According to RPBE, Al diffusing along the Rh(111)/TiN(111) CSL interface (Ti termination) (surface cell ratio 16:13, misorientation 13.9°, ε1 = -0.4% and ε2 = -0.4% in TiN) (remark: the same calculation in r2SCAN missed its lab check; an idealized interface; metastable, as the host can rebuild around the defect) has a migration barrier of the pair of substitutional Al and a vacancy on Rh sites (along [-101]) of 1.63 eV and a migration barrier of the pair of substitutional Al and a vacancy on Rh sites (along [1-21]) of 1.63 eV.